Simulation summary

[DFT-HSE06] β-trisilicon tetranitride in P63/m, No. 176, B at an interstitial site (remark: the guest may have taken a host atom's site): r_min(B–N), charge state q = +1 = 1.47 angstrom, r_min(B–N), charge state q = 0 = 1.49 angstrom